Within LAK on r2SCAN geometries, a Ga atom (bonded to 4 O; 3.93 Å from the defect) at an O vacancy holding one H (charge +1; as H on metal; the missing O was bonded to 4 Zn; nearest metals Zn at 1.8 Å, Zn at 2.0 Å, Zn at 2.5 Å, Zn at 3.0 Å and Ga at 3.0 Å) in a-Ga-Zn-O (cation ratio Ga:Zn = 1:2) (remark: such values missed their lab check; a learned potential made the glass) is found to have a ⁷¹Ga QCC (C_Q) of -13.6 MHz.

Within HSE06 on r2SCAN+rVV10 geometries, Pca21-phase ZrO2 with germanium on 6.25% of its cation sites and charge-uncompensated vacancies on 3.12% of its O sites (no applied stress, one quasirandom Zr30Ge2O62 supercell, single-domain homogeneous reversal, Pbcm-mediated, O crossing from one side of the cation planes to the other) (remark: not checked against measurements) is found to have a transition-state energy for polarization switching, relative to the initial polar state of 151.6 meV per formula unit.

Within r2SCAN-D4//PBE0-D3(BJ), the gas-phase reaction GaCl2(NC4H8) → GaCl2 + NC4H8 (NC4H8: pyrrolidino) (remark: not checked against measurements) is found to have a bond dissociation enthalpy, ΔH_298 of 274.0 kJ/mol.

An O atom (bonded to 3 In and 1 Ga; to 2 In and 1 Ga without the defect; 2.52 Å from the defect) at interstitial H (charge -1; as H on metal; nearest metals In at 1.9 Å, In at 2.0 Å, Zn at 2.5 Å, Ga at 2.7 Å and Zn at 3.1 Å) in amorphous multicomponent oxide with In, Ga and Zn cations in a mole ratio of 2:2:1 was studied in HSE06 on r2SCAN geometries (remark: such values missed their lab check; a learned potential made the glass; usually not the lowest form at this charge; includes a lasting rearrangement of the glass), where its nuclear quadrupole coupling constant C_Q of ¹⁷O equals 3.89 MHz.

a rutile-type TiO2–SnO2 superlattice with (100) interfaces (alternating 1 and 3 cation layers, zero stress, space group P2, axes of the ideal rutile cell) was studied in r2SCAN+rVV10 (remark: this method missed its lab check; undoped rutile TiO2 comes out much too soft), where its soft-mode wavenumber along a equals 251 cm⁻¹, its soft-mode wavenumber along b equals 241 cm⁻¹, its frequency of the soft mode polarized along c equals 120 cm⁻¹, its soft-mode fraction of the ionic dielectric constant along a equals 0.63, its relative weight of the soft mode in the phonon part of the permittivity (E ∥ b) equals 0.42 and its relative contribution of the soft mode to the lattice dielectric constant along c equals 0.11.

the gas-phase reaction MoO2Br2 + SiH(NH2)3 → MoH(O)(OSi(NH2)3)Br2 (second reactant: a molecular model of a hydride on nitride; surface modeled: silicon nitride) was studied in PBE0-D3(BJ)//ωB97X-D3(BJ) (ωB97X-V for some structures) (remark: not checked against measurements; another of the model's groups binds in the highest saddle, which may lie too low), where its ΔH‡(298 K) relative to separated reactants on the singlet surface equals 9.3 kJ/mol.

An O atom (bonded to 4 Zn; 3.21 Å from the defect) at an O vacancy (charge 0; the missing O was bonded to 1 In and 3 Zn; nearest metals Zn at 1.6 Å, Zn at 1.7 Å, In at 2.2 Å, Zn at 2.6 Å and Zn at 3.1 Å) in a-In-Zn-O (cation ratio In:Zn = 1:5) was studied in LAK on r2SCAN geometries (remark: such values missed their lab check; a learned potential made the glass), where its nuclear quadrupole coupling constant C_Q of ¹⁷O equals -1.99 MHz.

The reaction O-H* + O-HfCl3* → (O)2HfCl2* + HCl (later ligand exchange; following O-H* + HfCl4 → O-HfCl3* + HCl; the grafted Hf is bonded to two O and one OH of the surface) on m-ZrO2(-111) surface hydroxylated with 4.5 bridge-bonded OH per nm² (A = 1.33 nm² per surface cell) was studied in r2SCAN+rVV10, where its zero-point vibrational energy (ZPVE) correction to the reaction energy for forming the separated products equals -0.16 eV.

Within r2SCAN ΔSCF on r2SCAN+rVV10 geometries, a C atom (bonded to 3 H and N; one of 8 alike) of intact adsorbed Sn(NMe2)4 on bare Rh(111) (coverage 1.01 per nm²) (remark: not checked against measurements; partly dissociated, with a bond stretched by over 18%; at best metastable, as a reacted form is lower) is found to have an initial-state component of the C 1s chemical shift with respect to carbon bonded to 3 H and one N in gaseous tetrakis(dimethylamino)tin, after adding the work function of the surface before adsorption of 0.94 eV.

Ca3Ga5 (Cmcm, No. 63) (crystal structure from r²SCAN, cell edges a, b, c in order of increasing length) was studied in PBEsol + Boltzmann transport with a constant mean free path (remark: not checked against measurements), where its orbital MR (B ⊥ I, Bλ = 100 T nm, three-axis average) equals 2.3 %, its orbital MR (B ⊥ I, Bλ = 1000 T nm, three-axis average) equals 60 %, its orbital LMR at B × MFP = 100 T nm (mean of three axes) equals 0.74 % and its orbital LMR at B × MFP = 1000 T nm (mean of three axes) equals 12 %.

Within r2SCAN+rVV10, atomic H adsorbed on Pt(111), with a quarter layer of O in fcc hollows (2×2) (surface concentration 0.94E14 cm-2) (remark: the program warned about an electronic state) is found to have a slab deformation energy of 0.04 eV, an interaction energy of the deformed adsorbate and surface of -2.85 eV, a nonlocal correlation contribution to the adsorption energy (dispersion) of -0.04 eV, a ΔZPE of adsorption of 0.20 eV and a maximum adsorbate vibrational wavenumber (harmonic approximation) of 2276 cm⁻¹.

Within r2SCAN on r2SCAN+rVV10 geometries, lanthanum substituted on the hafnium site at the 180° domain wall on (010) in ferroelectric Pca2_1 Hf0.5Zr0.5O2 (defect in charge state -1 at (0, 0, 0) of the nonpolar parent phase's cell, one per 53 Å² of wall, cations ordered in alternate (001) layers, tetragonal pattern conserved, polar layers in registry) (remark: not checked against measurements; uncorrected for its images' field, which can attract the wall) is found to have an unsigned energy difference of the defect between the two domains of 0.001 eV.

Within rev-vdW-DF2, the elementary step Al(CH3)2Cl* → Al(CH3)2* + Cl* at the Al/Sc-terminated (111) surface of Al3Sc (remark: this method puts whole depositions too far uphill) is found to have a reaction energy relative to isolated adsorbed species, without coadsorbate interactions of -0.16 eV.

The reaction Ru(tmm)(CO)3 → C7H5O3Ru* + H* (by C-H scission; Ru(tmm)(CO)3 = tricarbonyl(trimethylenemethane)ruthenium) at a full inhibitor layer of aniline (bound by aniline → C6H6N* + ½ H2; 2.0 per nm²) on W(110) (clean surface) (at a gas pressure of 10 Pa, in a 1.48 nm² simulation cell) was studied in transition-state theory on rev-vdW-DF2//r2SCAN+rVV10 (remark: not checked against measurements; no path to this product was searched; with estimated vibrations), where its common logarithm of the rate coefficient for the reverse process (per second) at 250 °C equals 3.4.

heavily molybdenum-doped ZnO (P63mc, 6.25% of the zinc replaced, 2.6×10²¹ dopant atoms/cm³) (neutral dopants in a periodic supercell, undoped r2SCAN lattice parameters, without SOC) was studied in LAK on r2SCAN geometries (remark: not checked against measurements), where its εF − εc for rigid undoped-host bands at matched electron concentration equals 1.737 eV and its DOS at the Fermi level in the rigid-band approximation (undoped host, same electron density) equals 3.3e+21 per eV per cm³.

the loss of one H atom from adsorbed HCHO to the Ru(10-15) surface, leaving HCO* and H* was studied in harmonic transition-state theory on RPBE//rev-vdW-DF2, where its 200 °C forward rate constant, log10(k/s⁻¹) equals 11.4, its 300 °C forward rate constant, log10(k/s⁻¹) equals 11.7, its 400 °C forward rate constant, log10(k/s⁻¹) equals 11.9, its log10 of the reverse rate constant in s⁻¹ at 300 °C, per site at unit coverages equals 9.2 and its log10 of the reactive sticking probability at 300 °C equals 0.0.

Within RPBE//r2SCAN+rVV10, the removal of one surface atom as H2O(g) on rearranged OH-bearing amorphous InGaZnO4 surface at an adsorbed HF coverage of 6.9 nm⁻² (surface area of 1.16 nm² per cell) (remark: not checked against measurements; a rebuilt layer, which a real surface needn't reach; an upper bound; one patch of a glass that a learned potential made) is found to have a lowest removal energy found among the sites, with any ligands supplied by the surface of 0.59 eV.

Within r2SCAN with HSE06 band edges, an interstitial P atom in β-Ga2O3 (atoms exchanged with reservoirs of the pure elements) (remark: a lower state may be missing; an unsure finite-size correction; not checked against measurements) is found to have a defect formation energy at mid-gap of 0.14 eV and a defect charge state q (EF at midgap) of 5 e.

The reaction O-HfCl3* + H2O → O-HfCl2(OH)* + HCl (co-reactant's ligand exchange; following O-H* + HfCl4 → O-HfCl3* + HCl; the grafted Hf is bonded to one O and two OH of the surface) on hydroxylated (0001) slab of hexagonal La2O3 bearing 10.0 OH per square nanometer of surface (A = 1.20 nm² per surface cell) was studied in rev-vdW-DF2//r2SCAN+rVV10 (remark: r2SCAN+rVV10 missed its lab check on barriers; a higher saddle may lie on the way; a lower path may exist; the barrier may be largely the molecule's release from another site), where its surface reaction barrier from the adsorbed reactant, E_act equals 1.54 eV, its saddle-point energy relative to the separated reactants equals 0.67 eV and its barrier for the back reaction out of an intermediate equals 1.17 eV.

the reaction Mo(N(CH3)2)4* → Mo(CH3NCH2)(N(CH3)2)3* + H* on Mo(321) was studied in optB88-vdW//rev-vdW-DF2 (remark: this method puts whole depositions too far uphill), where its reaction energy relative to isolated adsorbed species, without coadsorbate interactions equals -0.81 eV.

Within PBE0-D3(BJ)/SMD//B3LYP-D4, the aqueous GaF2(H2O)-OGa(OH)2(H2O) + H3PO4 reaction (Ga–O cleavage, Ga2O3 cluster model) (extra explicit waters: 3, etchant: 1 M, path: new group binds to the metal first) (remark: this method missed its lab check; the change with temperature is unreliable; the metal has fewer neighbors than in many solids, so may react far more easily than its film; the metal may hold too few waters; ωB97M-V's barriers on metals are below measured ones; forms with a further bridge, which can be much lower, were left out) is found to have a decadic logarithm of the Eyring–Polanyi rate per bond in s⁻¹ at 80 °C with etchant at 1 mol dm⁻³ of 7.3 and a decadic logarithm of the Eyring–Polanyi rate per bond in s⁻¹ at 160 °C with etchant at 1 mol dm⁻³ of 8.2.

Within transition-state theory on optB88-vdW//r2SCAN+rVV10, the reaction OH* + iPrOH → OiPr* + H2O (iPrOH = isopropanol) on amorphous Al2O3 surface bearing 7.2 OH groups per nm² (at a gas pressure of 10 Pa, in a 1.11 nm² simulation cell) (remark: not checked against measurements; one patch of a glass that a learned potential made; the slab has a lower form) is found to have an Arrhenius desorption energy E_des of the gaseous product, T = 250 °C of 0.50 eV and a log10 k in s⁻¹ for the product desorption step at 250 °C of 11.3.

AuCu3-type YPd3 (r2SCAN lattice parameters and atomic positions) was studied in r2SCAN + SOC, where its vF (Fermi-surface average) equals 7.42 ×10⁵ m/s.

Within PBE0-D3(BJ)//ωB97X-D3(BJ), dissociative electron capture by gaseous W(CO)3(NH3) to form the W(CO)2(NH3)⁻ anion and neutral CO (remark: not checked against measurements) is found to have a thermochemical threshold at 0 K of 2.25 eV.